A Ga atom (bonded to 4 O; 3.98 Å from the defect) at an O vacancy (charge 0; the missing O was bonded to 3 In; nearest metals In at 1.9 Å, In at 2.0 Å, In at 2.1 Å, Zn at 2.9 Å and Ga at 3.4 Å) in amorphous InGaZnO<sub>4</sub> cooled from the melt at 3 K/ps was studied in DFT (r2SCAN) (remark: such values missed their lab check; a learned potential made the glass; the sign means little, as η is near 1), where its gallium-71 quadrupolar coupling C_Q equals 15.4 MHz and its η (EFG) equals 0.90.